Within a mean-field microkinetic model on r2SCAN+rVV10//rev-vdW-DF2 (worse than guessing on published processes), ABC-type thermal ALD of Rh on Rh(100) (A = Rh(CH₂CHCH₂)(CO)₂, B = O₃, C = H₂) (doses: 10 Pa for 2 s then 100 Pa for 10 s then 100 Pa for 10 s, with 5 s purges) (remark: this model missed its lab check; the model has no sink for the precursor's carbon, so any that stays limits growth; saturation is unsure, as dense layers rebuild the surface; self-limited growth) is found to have a net Rh growth per cycle at 100 °C of 3.4 atoms/nm², a net Rh growth per cycle at 200 °C of 4.4 atoms/nm², a net Rh growth per cycle at 300 °C of 4.4 atoms/nm² and a net Rh growth per cycle at 400 °C of 4.4 atoms/nm².
Within r2SCAN with a full core hole, an O atom (neighbours Ga at 1.81 Å (which has 4 O), Ga at 1.90 Å (3 O), Zn at 1.96 Å (4 O); 3.1 Å from the defect) at an O vacancy (charge 0; the missing O was bonded to 3 Ga; nearest metals Ga at 1.5 Å, Ga at 1.5 Å, Ga at 2.4 Å, Ga at 2.9 Å and Ga at 3.3 Å) in amorphous Ga-Zn-O with Ga:Zn = 5:1 (remark: such values missed their lab check; a learned potential made the glass) is found to have an O K-edge XAS onset shift vs. the same atom in the defect-free structure of -0.47 eV and an O K-edge XAS centroid shift vs. the same atom in the defect-free structure of 0.10 eV.
Within optB88-vdW on rev-vdW-DF2 geometries, an ordered monolayer of the phosphonic acid C7H9O3P (R-PO(OH)2 → RPO3H* + H*, R = benzyl, H* on a surface anion) on bare rutile TiO2(110) (remark: this kind of calculation missed its lab check; sensitive to the slab's thickness; at one density or more, not every molecule is bonded to the surface; at one density or more, protons moved, so the layer isn't quite the equation's product) is found to have a most stable coverage by energy per molecule (among 2.61, 3.49 and 5.23) of 2.61 molecules/nm².
Within HISS, an As dangling bond (backed by two Ga and one Al) with added NH2 near the interface of Al2O3 on As-terminated GaAs(001) (1.0 Å into the GaAs from interface 2, the lower As-terminated (001) face of GaAs against Al2O3) (remark: one site in one model; the site was built around H, so may be tight; a lower structure may be missing; the passivant also bonds to other atoms; not checked against measurements) is found to have an E_bind (> 0 for bound) with respect to free NH₂•, EF at VBM(GaAs) of 1.68 eV, a binding energy (positive if bound) relative to a free NH₂ radical, Fermi level at mid-gap of GaAs of 2.49 eV and a binding energy of NH₂ (positive for bound) referenced to the free NH₂ radical, EF at the conduction-band minimum of GaAs of 2.58 eV.
wurtzite ZnO with Li on 16.7% of the cation sites and Ga on 16.7% of the cation sites (stress-free, one quasi-random Zn32Li8Ga8O48 cell) was studied in r2SCAN meta-GGA (remark: the same calculation in r2SCAN+rVV10 missed its lab check), where its εxx^∞ (x ⊥ c) equals 3.96 and its high-frequency relative permittivity ε∞ along c equals 4.05.
The etch step (*Si)2(*SiBr)SiBr + MeOH(g) → (*Si)2(*SiBr)Si(OCH3) + HBr(g) (MeOH replacing Br) on dimerized Si(100)-(2×1) with one terminal Si-Br bond per dimer atom (1.18 nm² cell) was studied in transition-state theory on rev-vdW-DF2//r2SCAN+rVV10 (remark: r2SCAN+rVV10 missed its lab check on barriers; this method's largest rise lies between other states), where its log10 of the elementary-step rate per free surface site in s⁻¹ from the gas at p = 1 Torr and T = 25 °C equals -10.1, its log10 of the elementary-step rate per free surface site in s⁻¹ from the gas at p = 1 Torr and T = 250 °C equals -5.5, its log10 of the elementary-step rate per free surface site in s⁻¹ from the gas at p = 1 Torr and T = 600 °C equals -3.0, its log10 k (k in s⁻¹, reaction from the adsorbed state, 25 °C) equals -3.5 and its log10 k (k in s⁻¹, reaction from the adsorbed state, 250 °C) equals 2.1.
An O atom (bonded to 1 In and 2 Ga; 2.43 Å from the defect) at an O vacancy with two H 3.9 and 4.1 Å away (charge 0; as two H on metals; the missing O was bonded to 3 Ga; the metals nearest to the vacant site are Ga at 2.1 Å, Ga at 2.1 Å, Ga at 2.8 Å, Ga at 2.9 Å and Ga at 2.9 Å) in amorphous In-Ga-O with In:Ga = 1:5 was studied in LAK on r2SCAN geometries (remark: such values missed their lab check; a learned potential made the glass; includes a lasting rearrangement of the glass), where its NQCC C_Q for ¹⁷O equals 5.92 MHz.
A Zn atom (bonded to 4 O; 3.95 Å from the defect) at an O vacancy with one H 3.7 Å away (charge -1; as H on metal; the missing O was bonded to 1 In, 1 Ga and 1 Zn; the metals nearest to the vacant site are In at 2.2 Å, In at 2.6 Å, Ga at 3.3 Å, Zn at 3.6 Å and Ga at 3.8 Å) in amorphous indium gallium zinc oxide with an atomic ratio of In:Ga:Zn = 2:1:1 was studied in LAK on r2SCAN geometries (remark: such values missed their lab check; a learned potential made the glass; it may ionize in a larger cell; metals trap two of the electrons, and in HSE06 such forms are almost never as stable as charge +1; includes a lasting rearrangement of the glass), where its ⁶⁷Zn NMR quadrupolar coupling parameter C_Q equals 29.0 MHz.
One impact of a neutral 50 eV Ar atom on TiN(100) surface without adsorbates (incident along the normal, on a line that passes 0.63 Å from N at the top and 1.49 Å from Ti 0.2 Å below the top, slab at 0 K) was studied in r2SCAN molecular dynamics (remark: one trajectory, not a mean), where its total kinetic energy of the atoms remaining at the end of the 401 fs trajectory equals 9.93 eV, its net potential energy gained by the end of the 401 fs simulation equals 9.47 eV and its energy extracted by the damping forces emulating the rest of the solid over the whole 401 fs run equals 20.95 eV.
Within HSE06-D3(BJ)//r2SCAN+rVV10, the reaction C(CH3)3* → H* + CH2C(CH3)2(g) (β-hydride elimination; the group's β H atom goes to a surface Ga atom that is two bonds from its site) at the two atoms of one dimer (Ga-C(CH3)3 and bare As) on otherwise clean GaAs(001)-c(4×4)α (the dimer is the middle one of its block, 1.28 nm² cell) (remark: not checked against measurements; its electronic state is in doubt) is found to have an E_rxn to fully separated products of 1.72 eV and a surface reaction energy excluding product desorption of 0.59 eV.
Within HSE06 ΔSCF on r2SCAN+rVV10 geometries, a Si atom (in C6H18ClSb2Si2; bonded to 3 C and Sb; one of 2 alike) of the adsorbed product of the step O-SbCl2* + Sb(SiMe3)3 → O-SbCl(Sb(SiMe3)2)* + SiMe3Cl (earlier: SbCl3 binds at O-H and loses Cl as HCl) on hydroxylated α-cristobalite SiO₂(101) (single silanols, 4.9 OH/nm²) (coverage 0.61 per nm²) (remark: not checked against measurements; the product may have lower forms; less sure, as electrons probably drifted into a level that the hole pulls down) is found to have a core-level Si 2p3/2 binding-energy shift (relative to Si bonded to 3 C and Sb in gaseous Sb(SiMe3)3) of 0.10 eV.
Within RPBE//rev-vdW-DF2, the reaction CoH(PF3)4(g) + 2 SiH3CH3(g) → CoSi2(s) + 4 PF3(g) + 5/2 H2(g) + 2 CH4(g) (remark: this method missed its lab check, putting depositions too far uphill) is found to have a ZPE-uncorrected reaction energy (electronic energies only) of -0.47 eV, a ΔG_rxn (200 °C, each gas at 1 bar) of -4.22 eV, a ΔG_rxn (300 °C, each gas at 1 bar) of -4.94 eV and a ΔG_rxn (400 °C, each gas at 1 bar) of -5.65 eV.
Within r2SCAN meta-GGA, the point defect Li(Al) in Al₃GaP₄ (#215) (an ordered alloy) is found to have a r_min(Li–Ga), charge state q = +4 of 2.44 Å, a Li displacement from the ideal lattice site, charge state +4 of 2.42 Å, a r_min(Li–P), charge state q = -1 of 2.36 Å, a Li displacement from the ideal lattice site, charge state -1 of 0.07 Å, a r_min(Li–P), charge state q = -2 of 2.38 Å and a Li displacement from the ideal lattice site, charge state -2 of 0.00 Å.
Within transition-state theory on rev-vdW-DF2//r2SCAN+rVV10, the etch step (*N)2(*NH)Si(NH2) + HBr(g) → (*N)2(*NH)SiBr + NH3(g) (HBr replacing NH2) on β-Si3N4(0001) with 6.0 NH2 and 6.0 NH per nm² (1.50 nm² cell) (remark: r2SCAN+rVV10 missed its lab check on barriers; a higher saddle may lie on the way; the saddle covers only a later part of the step) is found to have a log10 of the surface reaction rate constant in s⁻¹ at 25 °C, from the adsorbed state of -17.3, a log10 of the surface reaction rate constant in s⁻¹ at 250 °C, from the adsorbed state of -4.2 and a log10 of the surface reaction rate constant in s⁻¹ at 600 °C, from the adsorbed state of 2.8.
Within r2SCAN+rVV10, the etch step (*Ge)2(*SiH)Ge• + NF3(g) → (*Ge)2(*SiH)GeF + NF2(g) (the dangling bond taking F from NF3) on Si₀.₅Ge₀.₅(100)-2×1 with one H saturating the dangling bond of each dimer atom (1.22 nm² cell) (remark: not checked against measurements; one random arrangement of the alloy) is found to have an initial-state adsorption energy Ead (negative for binding) of -0.17 eV, a relative energy of the separated products (separated reactants = 0) of -2.29 eV, a relative energy of the adsorbed product state (separated reactants = 0) of -2.50 eV and a desorption energy of the gas-phase product of 0.21 eV.
Ordered Zr-for-W substitution (1 per 16 W sites) in W (#229) (neutral W15Zr cell of symmetry Pm-3m, in tension along [100], other stresses relaxed) was studied in r2SCAN meta-GGA, where its σ_true at 15% tensile strain equals 30.9 GPa, its σ_true at 17.5% tensile strain equals 30.6 GPa and its σ_true at 20% tensile strain equals 28.8 GPa.
Within ωB97M-V/SMD//B3LYP-D4, the second transition state in the aqueous cleavage of the Si-Si bond of SiF3-Si(SiH3)2GeH3 (a cluster model of SiGe) by HF (3 further explicit waters, etchant at 1 mol/L, associative path; at this point: Si-O forms) is found to have a WBI of the Si–Si bond to the leaving group of 0.84, an IAO-derived charge of the silicon center of 1.72 e, an IAO charge on the leaving Si of -0.22 e and a bond order (Wiberg) of the nascent Si–O bond of 0.09.
Si-O bond breaking by HF₂⁻(aq) in SiO₂ modeled as a SiF₃-OSi(OH)₃ cluster (2 further explicit waters, etchant at 1 mol/L, associative path) was studied in B3LYP-D4/C-PCM (remark: this method missed its lab check), where its Gibbs energy change at 25 °C on going from the structure at the foot of the ωB97M-V barrier to the one at its top equals 32.9 kJ/mol.
Within ωB97M-V//r2SCAN+rVV10, the ligand transfer F* + SiI4 → I* + SiFI3, which hands I to a top Hf atom (originally bonded to 6 F) on HfF4(100) (1.52 nm² cell) (remark: not checked against measurements) is found to have a binding energy of the reactant on the surface before reaction (negative if bound) of -0.73 eV, a reaction energy with products still adsorbed, relative to the separated reactants of -0.78 eV and a reaction energy ΔE = E(separated products) − E(separated reactants), lowest-energy surface structure found of -0.19 eV.
Within HSE06 on r2SCAN geometries, ZnO (P63mc) with Ge on 2.78% of the Zn sites (1.2×10²¹ cm⁻³) (periodic array of neutral dopants, at the undoped r2SCAN lattice, site symmetry 3m, no spin-orbit coupling) (remark: not checked against measurements; another form is close in energy, and other methods may prefer it) is found to have a v_doped/v_undoped (band velocity at the Fermi surface, supercell folding corrected) of 1.04, a spectral weight retained by the unfolded band at EF of 91 %, a Ge contribution to the band at the Fermi level of 3.8 % and a pre-doping band weight on the replaced atom at EF of 1.2 %.
A C atom (bonded to 2 H, C and I) of intact adsorbed EtI on hydroxylated monoclinic ZrO₂(-111) surface (4.5 bridging OH/nm²) (coverage 0.75 per nm²) was studied in r2SCAN+rVV10, where its r(C-H) equals 1.09 Å, its C–C bond length equals 1.51 Å, its r(C-I) equals 2.17 Å and its height relative to the topmost heavy atom of the surface before adsorption equals 2.2 Å.
the aqueous reaction in which F⁻ breaks the Ge-Ge bond of the Ge model cluster Ge(GeH₃)(OH)₂-GeH₃ (no further explicit waters, etchant at 1 mol/L, associative path) was studied in r2SCAN-D4/SMD//B3LYP-D4 (remark: this method missed its lab check; with so few waters the separated reactants lie too high, so the etchant seems too reactive), where its complexation free energy at 25 °C (reactant complex minus separated reactants) equals -32.7 kJ/mol, its free energy of the Ge–F bond-forming transition state TS1 relative to the isolated reactants at 25 °C equals -18.0 kJ/mol, its Gibbs energy change from the separated reactants to the first intermediate (adduct) at 25 °C equals -34.4 kJ/mol, its ΔG(TS2, Ge–Ge cleavage) vs. separated reactants at 25 °C equals 13.4 kJ/mol, its ΔG(separated reactants → Int2) at 25 °C, with the bond cleaved and a new substituent on the central atom equals 6.2 kJ/mol and its G(TS3, H transfer) − G(isolated reactants) at 25 °C equals 22.7 kJ/mol.
Within LAK on r2SCAN geometries, an O atom (bonded to 1 In, 1 Ga and 1 Zn at 1.79 to 2.10 Å) in amorphous indium gallium zinc oxide with an atomic ratio of In:Ga:Zn = 1:3:6 (defect-free, quenched sample 7) (remark: such values missed their lab check; a learned potential made the glass) is found to have a NQCC C_Q for ¹⁷O of 4.47 MHz.
Within HSE06 hybrid DFT, oxygen vacancy with incorporated hydrogen near the interface between amorphous HfO₂ and the amorphous SiO₂ beneath it (2.7 Å into the amorphous HfO2 from interface 1) (remark: one site in one model; shallow levels aren't counted; the passivant doesn't stay bonded at the defect; a nearby site is lower; a lower state of another sort isn't counted; includes a wider rearrangement of the stack) is found to have a stable charge state at the a-HfO₂ VBM of 3 e and a defect charge state with the Fermi level at the conduction band edge of amorphous HfO₂ of -1 e.
Within r2SCAN+rVV10//rev-vdW-DF2, the reaction Ni(Me-amd)2* + O* → Ni(CH3NC(CH3)NCH2)(Me-amd)* + OH* on Ni(111) (Me-amd: N,N'-dimethylacetamidinate) (remark: the same calculation in rev-vdW-DF2 missed its lab check; its magnetic state may differ from rev-vdW-DF2's; the barrier may be too low, as DFT didn't follow the whole path) is found to have an activation barrier from reactants adsorbed at infinite separation of 1.01 eV.
The point defect Ti(Ta) in Ta₂C (#164) was studied in r2SCAN meta-GGA (remark: not checked against measurements), where its dissolution energy of Ti with elemental bulk Ti and Ta as reference states equals -0.25 eV.
Within r2SCAN+rVV10, the etch step (*Ge)2(*GeBr)GeBr + HF(g) → (*Ge)2(*GeBr)GeF + HBr(g) (HF replacing Br) on dimerized Ge(100)-(2×1) with one terminal Ge-Br bond per dimer atom (1.28 nm² cell) (remark: its k-points omit Γ, so the gap may be too wide) is found to have a computed electronic gap of the starting thin slab model, counting surface states of 1.26 eV, a computed electronic band gap of the thin slab in the transition structure, with surface states included of 1.16 eV and a computed HOMO–LUMO gap of the thin slab after the step (including surface states, any gaseous product removed) of 1.28 eV.
Within HISS + transition-state theory with a kT/h prefactor, V_O near the interface of orthorhombic Hf₀.₅Zr₀.₅O₂ with its (100) face on amorphous SiO₂ (1.8 Å into the amorphous SiO2 from interface 1, total charge 0, reaction: Si-Si + HF → Si-F + H-Si) (remark: one path at one site in one model; an end point may not be fully relaxed; may include a change elsewhere in the stack; not checked against measurements) is found to have an order of magnitude, log10(k/s⁻¹), of the forward rate with zero-point vibrational energy correction at 125 °C of -8.4 and an order of magnitude, log10(k/s⁻¹), of the forward rate with zero-point vibrational energy correction at 400 °C of 0.5.
Within PBEsol on HSE06 geometries, the In(Hf)-La(Hf) complex in m-HfO₂ (charge -1, spin 1/2, about C1 symmetry) (remark: this charge is never the stable one) is found to have a total net spin on hafnium atoms of -0.01 electrons, a total net spin on indium atoms of 0.00 electrons, a total net spin on lanthanum atoms of 0.03 electrons and a total net spin on oxygen atoms of 0.99 electrons.
the reaction Ti(CH3)2Cp2* → Ti(CH3)2(Cp)* + (Cp)* on Si-terminated C54-TiSi2(111) precovered with 2.8 (Cp) per nm² (1.82 nm² cell) was studied in optB88-vdW//rev-vdW-DF2 (remark: the same calculation in rev-vdW-DF2 missed its lab check on clean surfaces' barriers), where its transition-state energy relative to the adsorbed reactant equals 2.15 eV, its saddle-point energy with respect to the gaseous reactant equals 1.19 eV and its ΔETS relative to the clean surface (gas-phase reference for both) equals 0.86 eV.
HF-mediated Si–N bond cleavage in the Si(NH₂)₂(OH)-NHSiH₃ cluster model of SiN_x in water (6 further explicit waters, etchant at 1 mol/L, associative path) was studied in ωB97M-V/SMD//B3LYP-D4 (remark: this method missed its lab check), where its E_elec(RC) rel. to isolated reactants equals -84.8 kJ/mol, its ΔE_elec of TS1 (Si-O formation) vs. separated reactants equals -68.2 kJ/mol, its electronic energy of the first intermediate (adduct) relative to the separated reactants equals -89.4 kJ/mol, its electronic energy of the second transition state (hydrogen transfer) with respect to the isolated reactants equals -80.8 kJ/mol, its electronic energy of the second reaction intermediate (adduct) measured from the reactants at infinite separation equals -81.7 kJ/mol and its relative electronic energy of TS3 (H transfer, separated reactants set to zero) equals -75.4 kJ/mol.
Within rev-vdW-DF2, the band of the O-H stretch of weakly hydrogen-bonded OH bonded to three La (the higher in wavenumber of 2 such; one mode per cell) at the reacting site after the step O-HfCl3* + H2O → O-HfCl2(OH)* + HCl (earlier: HfCl4 binds at O-H and loses Cl as HCl) on (0001)-oriented hexagonal La₂O₃ with a hydroxylated surface (OH coverage: 10.0 nm⁻²) (1.2 nm² cell) (remark: such values missed their lab check in r2SCAN+rVV10; one of several forms of this termination; the product may have lower forms) is found to have a harmonic frequency ω of 3606 cm⁻¹.